Simulation summary

Within r2SCAN meta-GGA, YSnP2 (space group P4/mmm) is found to have a magnetic moment of 0.00 μB per atom. Within r2SCAN meta-GGA, CaMgAsH (space group P3m1) is found to have a magnetic moment of 0.00 μB per atom. Ti2Au2Cd5 (space group I4/mmm, no. 139) was studied in r2SCAN+rVV10, where its magnetic moment equals 0.00 μB per atom. Cs2Ge2Se5 (space group P-43m, no. 215) was studied in r2SCAN+rVV10, where its magnetic moment equals 0.00 μB per atom.